Calculated properties

crystal	space group	theory	S-wave velocity of the polycrystalline material [km s⁻¹]	ΘD (elastic) [K]
ordered ScIn0.5Ga0.5O3	#146	DFT (PBEsol)	3.704	549.3
ordered TiGe0.5Si0.5O4	#5	DFT (PBEsol)	2.750	329.1
ordered Mg0.75Zn0.125Cd0.125S	#2	MACE-MPA-0 (machine-learned potential)	3.469	437.7
TiSnGe4Si2O16	#25	MACE-MPA-0 (machine-learned potential)	4.894	757.5
Na3LiBr2Cl2	Cmm2	PET-OMat-S (machine-learned potential)	1.310	141.4
ordered Mg0.5Cd0.5S0.5Te0.25Se0.25	#6	PET-MAD-S 1.6+D3(BJ) (machine-learned potential)	1.955	219.0
FePtNi6	Fm-3m	EAM (force field)	2.544	381.2
Ti3Co3SiGe2	P-6	PET-OMat-S (machine-learned potential)	3.449	481.0